| Compound | Space group | System | Functional | Remark | Result | measured |
|---|---|---|---|---|---|---|
| tetragonal Ta₂W₂Re | I4/mmm | - | DFT (PBEsol) | - | mass density 18.85 g cm⁻³; signed distance to the hull of all other phases (positive above) -17 meV/atom; Fermi-level density of states 0.27 per eV per atom | - |
| Pd₃S(001)/ZnSiN₂(010) interface | - | - | r2SCAN+rVV10 | - | shortest interatomic distance across the interface 2.15 Å; interfacial dipole shift -0.513 eV | - |
| film of KMgF₃(100) on SrBi₂Ta₂O₉(100) | - | - | r2SCAN+rVV10 with HSE06 band edges | - | valence band offset Ev(film) − Ev(substrate) -1.49 eV; conduction band offset Ec(film) − Ec(substrate) 4.57 eV | - |
| film of HfSiO₄(101) on cubic C(100) | - | - | r2SCAN+rVV10 with HSE06 band edges | - | valence band offset Ev(film) − Ev(substrate) -2.69 eV | - |
| film of cubic BN(100) on tetragonal PbTiO₃(100) | - | - | r2SCAN+rVV10 with HSE06 band edges | - | valence band offset Ev(film) − Ev(substrate) 0.424 eV; conduction band offset Ec(film) − Ec(substrate) 3.36 eV | - |
| P42/mnm RuO2(110) on Fm-3m MgO(100) | - | - | r2SCAN+rVV10 | this method failed a lab check: work of separation | work of separation W_sep 0.747 J m-2 | - |
| Fm-3m K2Se(111) on Pnma Sr2Ge(010), fit 2 | - | - | r2SCAN+rVV10 | - | work of separation W_sep 0.414 J m-2; shortest interatomic distance across the interface 3.05 Å; interfacial dipole shift -2.09 eV | - |
| Ru₄Si₃(001)/AlGaN₂(110) [wurtzite (10-10)] interface, fit 2 | - | - | r2SCAN+rVV10 | this method failed a lab check: work of separation | work of separation W_sep 2.62 J m-2 | - |
| PtSi(100)/MgO(100) interface, fit 2 | - | - | r2SCAN+rVV10 | - | shortest interatomic distance across the interface 1.76 Å; interfacial dipole shift 2.39 eV | - |
| MgAg(110)/AlGaN₂(010) [wurtzite (10-10)] interface, fit 3 | - | - | r2SCAN+rVV10 | - | shortest interatomic distance across the interface 2.12 Å; interfacial dipole shift -0.676 eV | - |
| orthorhombic MgVSiO₄ | Imma | - | r2SCAN meta-GGA | - | mass density 4.11 g cm⁻³; signed distance to the hull of all other phases (positive above) 30 meV/atom; E_coh 6.02 eV atom⁻¹ | - |
| film of HfS₂(0001) on hexagonal BN(0001) | - | - | r2SCAN+rVV10 with HSE06 band edges | - | valence band offset Ev(film) − Ev(substrate) -0.126 eV; conduction band offset Ec(film) − Ec(substrate) -3.80 eV | - |
| cubic ZnS(110)/Sr₂ZnN₂(001) interface, fit 2 | - | - | r2SCAN+rVV10 | - | work of separation W_sep 0.670 J m-2; shortest interatomic distance across the interface 1.93 Å; interfacial dipole shift 1.99 eV | - |
| PbGeO3/NaSbO3 on CaTiO3(001) | - | - | a dielectric-dependent hybrid with spin–orbit coupling | this method failed a lab check: barrier for electrons | conduction band offset Ec(second layer) − Ec(first layer) 1.22 eV | - |
| Zr-terminated orthorhombic perovskite-type CaZrO₃(010) with a Ta(110) overlayer | - | - | r2SCAN+rVV10 | this method failed a lab check: a work of adhesion's change between two substrates | work of separation W_sep 2.21 J m-2; adhesion energy Wad (capped at twice the metal's surface energy) 2.21 J m-2; contact angle 103 deg | - |
| film of SrN₂O₆(100) on ZnO(112̄0) | - | - | r2SCAN+rVV10 with HSE06 band edges | - | valence band offset Ev(film) − Ev(substrate) -1.89 eV; conduction band offset Ec(film) − Ec(substrate) 1.37 eV | - |
| HgₓZn₁₋ₓTe (x = 0.6875)/MgSe interface, coherently strained to (001)-oriented Zn₀.₈₇₅Cd₀.₁₂₅Te | - | - | HSE06 with spin–orbit coupling | - | conduction band offset Ec(second layer) − Ec(first layer) 1.18 eV; valence band offset Ev(first layer) − Ev(second layer) 1.90 eV; calculated Eg(first layer) 0.242 eV; calculated Eg(second layer) 3.33 eV | - |
| WSSe/PdSe₂ van der Waals heterostructure | - | - | HSE06 with r2SCAN's spin-orbit shift | - | calculated Eg(bottom layer) 2.25 eV; calculated Eg(top layer) 1.90 eV | - |
| PbHg3CdZn4Sn3O16 | P1 | (001) surface | r2SCAN meta-GGA | - | surface energy 0.76 J m-2 | - |
| RbSmO₂(0001)/Zn₂SnO₄(101) [spinel (111)] interface | - | - | r2SCAN+rVV10 | - | work of separation W_sep 1.24 J m-2; shortest interatomic distance across the interface 1.83 Å; interfacial dipole shift -2.61 eV | - |
| Ti4C3N | R-3m | - | r2SCAN meta-GGA | - | B0 271 GPa | - |
| Ge/Si interface, coherently strained to (001)-oriented Si₀.₂₅Ge₀.₇₅ | - | - | HSE06 with spin–orbit coupling | - | conduction band offset Ec(second layer) − Ec(first layer) -0.727 eV; valence band offset Ev(first layer) − Ev(second layer) 0.651 eV; calculated Eg(first layer) 0.704 eV; calculated Eg(second layer) 0.627 eV | the interface of Ge with Si: valence band offset 0.78 eV (in size, unstrained, derived from SiGe alloy core levels assumed as reference, spatially resolved EELS); the interface of Si with Ge: conduction band offset 0.222 eV (in size, 298 K, n-Ge on p-Si heterojunction, capacitance-voltage) |
| CuBeAlSi2S7 | P31 | - | HSE06 hybrid DFT | - | calculated energy band gap 2.93 eV | - |
| cubic Ti₆Ga₂N | Fm3̄m | - | r2SCAN meta-GGA | - | ΔEf -0.74 eV atom⁻¹ | - |